First-principles data

With r2SCAN meta-GGA, we obtain for B2 CuSc an incompressibility of 96 GPa.
With DFT (PBE), we obtain for Zn$_{3}$CuBaP$_{3}$ [Cmc2$_{1}$] a theoretical density of 5.32 g/cc, a formation energy ΔE$_{cp}$ relative to the most competing phases of 18 meV atom⁻¹, a cohesive energy per atom of 2.89 eV atom⁻¹ and a N(E$_{F}$) of 0.01 per eV per atom.
Calculations on Eu$_{3}$Si$_{2}$Se$_{6}$ [C2/m] with r²SCAN+rVV10 yield a largest atomic magnetic moment of 6.86 μB, a spontaneous magnetization of 0.75 T and a ferromagnetic stabilization energy relative to the lowest competing magnetic order of 4 meV per magnetic atom.
With DFT (PBEsol), we obtain for VCdI$_{4}$ [Cm] (remark: the magnetic order is undecided) a largest atomic magnetic moment of 2.56 μB, a spontaneous magnetization of 0.15 T and a ferromagnetic stabilization energy relative to the lowest competing magnetic order of 0.0 meV per magnetic atom.